Calculated properties

Crystal	Space group	Method	Result
NaAg3TiS4	P-43m, cubic	r²SCAN	nearest-neighbour Ti–S distance 2.32 angstrom; nearest-neighbour Ag–S distance 2.53 angstrom; nearest-neighbour Na–S distance 2.90 angstrom
W2MoTe2Se2S2	P3m1	r2SCAN+rVV10	nearest-neighbour W–S distance 2.44 angstrom; nearest-neighbour W–Se distance 2.53 angstrom; nearest-neighbour Mo–Te distance 2.69 angstrom
Pd9Zn2Bi	P4/mmm, tetragonal	r²SCAN	nearest-neighbour Pd–Zn distance 2.71 angstrom; NN Pd–Pd separation 2.72 angstrom; nearest-neighbour Pd–Bi distance 2.81 angstrom
CsRbAgAs	P21/m	r2SCAN+rVV10	nearest-neighbour Ag–As distance 2.53 angstrom; nearest-neighbour Rb–As distance 3.56 angstrom; nearest-neighbour Cs–Rb distance 3.66 angstrom
Ti4FeCo	Cmmm, orthorhombic	r²SCAN	nearest-neighbour Ti–Fe distance 2.57 angstrom; nearest-neighbour Ti–Co distance 2.58 angstrom
Na6GeBr8	Fm-3m, cubic	r2SCAN+rVV10	nearest-neighbour Ge–Br distance 2.83 angstrom; nearest-neighbour Na–Br distance 2.94 angstrom
C16H11MnMoO9S2	P-1, triclinic	r2SCAN+rVV10	nearest-neighbour H–C distance 1.08 angstrom; nearest-neighbour C–O distance 1.15 angstrom; NN C–C separation 1.33 angstrom; nearest-neighbour Mn–C distance 1.76 angstrom; nearest-neighbour C–S distance 1.78 angstrom; nearest-neighbour Mo–C distance 1.99 angstrom
Cs3Ag2I7	I4/mmm, tetragonal	r2SCAN+rVV10	nearest-neighbour Ag–I distance 2.89 angstrom; nearest-neighbour Cs–I distance 3.80 angstrom
Sc7Mg2	P-31m, trigonal	r²SCAN	NN Sc–Sc separation 3.20 angstrom; nearest-neighbour Sc–Mg distance 3.26 angstrom
Pd7In	Fm-3m, cubic	r²SCAN	nearest-neighbour Pd–In distance 2.79 angstrom; NN Pd–Pd separation 2.79 angstrom
Fe3CrSn2(PO4)6	R3	r2SCAN+U	nearest-neighbour P–O distance 1.50 angstrom; nearest-neighbour Cr–O distance 1.90 angstrom; nearest-neighbour Fe–O distance 1.90 angstrom; nearest-neighbour Sn–O distance 2.13 angstrom
Y2Pt3Al5	Cmc21, orthorhombic	r²SCAN	nearest-neighbour Pt–Al distance 2.53 angstrom; nearest-neighbour Y–Pt distance 2.81 angstrom; nearest-neighbour Y–Al distance 3.02 angstrom
TaMnRu2	P4/mmm, tetragonal	r²SCAN	nearest-neighbour Mn–Ru distance 2.67 angstrom; nearest-neighbour Ta–Ru distance 2.67 angstrom
Ni4Pt2Ge	P1, triclinic	r²SCAN	nearest-neighbour Ni–Ge distance 2.40 angstrom; NN Ni–Ni separation 2.46 angstrom; nearest-neighbour Ni–Pt distance 2.50 angstrom; nearest-neighbour Pt–Ge distance 2.52 angstrom
Ba2RhIr3O12	C2, monoclinic	r²SCAN	nearest-neighbour Ir–O distance 1.88 angstrom; nearest-neighbour Rh–O distance 1.94 angstrom; nearest-neighbour Ba–O distance 2.70 angstrom
Sr2Mg6In3	P-62m, hexagonal	r²SCAN	nearest-neighbour Mg–In distance 2.88 angstrom; nearest-neighbour Sr–In distance 3.61 angstrom
BaHfWN4	P21/m, monoclinic	r²SCAN	nearest-neighbour W–N distance 1.79 angstrom; nearest-neighbour Hf–N distance 2.13 angstrom; nearest-neighbour Ba–N distance 2.56 angstrom
YNi12	I4/mmm, tetragonal	r²SCAN	NN Ni–Ni separation 2.32 angstrom; nearest-neighbour Y–Ni distance 2.90 angstrom
Ca2NiRh4Sb3	P-4m2	r²SCAN	nearest-neighbour Ni–Rh distance 2.54 angstrom; nearest-neighbour Rh–Sb distance 2.54 angstrom; nearest-neighbour Ca–Rh distance 3.26 angstrom
Sc4Cu3Ga16	P4/mmm	r²SCAN	nearest-neighbour Cu–Ga distance 2.42 angstrom; NN Ga–Ga separation 2.60 angstrom; nearest-neighbour Sc–Ga distance 2.90 angstrom
V2CoPt	P4/mmm	r²SCAN	nearest-neighbour V–Co distance 2.52 angstrom; NN Pt–Pt separation 2.68 angstrom
BaCuF4	I4/mcm	r2SCAN+U	nearest-neighbour Cu–F distance 1.89 angstrom; nearest-neighbour Ba–F distance 2.66 angstrom
Hf2NbSn	P4/mmm, tetragonal	r²SCAN	nearest-neighbour Hf–Nb distance 3.00 angstrom; nearest-neighbour Hf–Sn distance 3.00 angstrom
Ca3PdGa3Si2	P-62m, hexagonal	r²SCAN	nearest-neighbour Ga–Si distance 2.67 angstrom; nearest-neighbour Pd–Ga distance 2.74 angstrom; nearest-neighbour Ca–Pd distance 2.90 angstrom